DFT results

| compound | space group | case | functional | 50% thermal conductivity accumulation frequency at 100 nm grain size [cm⁻¹] | 90% thermal conductivity accumulation frequency at 100 nm grain size [cm⁻¹] |
|---|---|---|---|---|---|
| PdMn3O8 | R-3m | at 300 K | r2SCAN+U+rVV10 | 146 | 295 |
| MnZnMgO4 | Imma | at 600 K | r2SCAN+U | 102 | 359 |